DFT results

cubic VCoSi in F-43m
functional: RPA@r²SCAN
energy of formation: -0.46 eV/atom

orthorhombic SrCuZn2Ga in Imm2
functional: r²SCAN+SOC
energy of formation: -0.26 eV/atom

orthorhombic HgZn2Te3 in Imm2
functional: PET-OMAD-S+D3(BJ) (machine-learned potential)
volume: 28.9 Å³/atom

monoclinic strontium triarsenide in C2/m
functional: r2SCAN
volume: 26.0 Å³/atom

W2SiP in P4mm
functional: r²SCAN+rVV10
energy of formation: -0.27 eV/atom

KInO2 in P63/mmc
functional: PBEsol
bulk modulus: 95 GPa

tetragonal BaAlAu2Zn in I-4m2, in the BaMgAu2Zn lattice
functional: r²SCAN+SOC
density of states within about 0.2 eV of the Fermi level: 0.434 states/eV per atom

tetragonal Ti2Ag in I4/mmm, +2% uniaxial deformation along [100]
functional: rSCAN
volume: 17.2 Å³/atom

triclinic Ba4Ra2As3I3 in P-1
functional: PET-MAD-S 1.6 (machine-learned potential)
volume: 43.4 Å³/atom

tetragonal GaAl2BN4 in I-42m, ε_biax = -3% in the (001) plane
functional: PBEsol
long-wavelength refractive index (mean over directions): 2.271
birefringence (extraordinary less ordinary index): -0.041

Na2AgCuTe2 in P-6m2
functional: r2SCAN
energy of formation: -0.59 eV/atom

rhombohedral AgRhSe2 in R-3m
functional: TM
volume: 18.9 Å³/atom